## TiZrMoSi6 (space group P2)
r²SCAN results
density of states N(E) averaged over approximately EF ± 0.2 eV: 0.251 states/eV per atom

## NbTiCr₂N₂ (space group P4mm)
RPBE results
remark: doubtful: the average over energy may be far from the value at the Fermi level itself, and can even change the other way
density of states N(E) averaged over approximately EF ± 0.2 eV: 0.405 states/eV per atom

## Sm₃Mn₄Si₄ (space group Immm)
GGA-PBE results
ΔEf: -0.45 eV per atom

## MoVS₂Se₂ (space group P-6m2), -0.75% biaxial strain in the (0001) plane
PBE+D3(BJ) results
a: 3.193 Å
lattice constant c: 12.05 Å
ρ_calc: 5.757 g/cm^3
avg. NN distance rNN: 2.433 Å
minimum distance from Mo to its nearest neighbors: 2.510 Å
distance from Mo to its farthest first-shell neighbor: 2.510 Å

## TlInP2 (space group R3m), -1% biaxial strain in the (11-20) plane
GGA-PBE results
wavenumber of the lowest-lying optical phonon at the Brillouin zone centre (negative if imaginary): 41.85 cm^-1

## CrTi2VC4 (space group C2/m), -0.8% biaxial strain in the (100) plane
MACE-MPA-0 (machine-learned potential) results
energy relative to the unstrained structure: 2.080 meV atom⁻¹
⟨σ∥⟩ (tension positive): -4.574 GPa

## GdMn₂Sb₂ (space group P-3m1), at 6 GPa
GGA-PBE results
a: 4.186 Å
lattice constant c: 7.138 Å
ρ_calc: 7.830 g/cm^3
avg. NN distance rNN: 2.658 Å
minimum distance from Mn to its nearest neighbors: 2.566 Å
distance from Mn to its farthest first-shell neighbor: 2.591 Å

## Hf₃Ti₂N₅ (space group R-3m)
r²SCAN results
density of states N(E) averaged over approximately EF ± 0.2 eV: 0.346 states/eV per atom